Computed values

With the RPA on a second structure type (on r²SCAN's orbitals), we obtain for SrNaP (Pnma, #62) a relative energy of the half-Heusler form by the RPA of 15 meV per atom and an absolute RPA energy difference from the half-Heusler form of 15 meV per atom.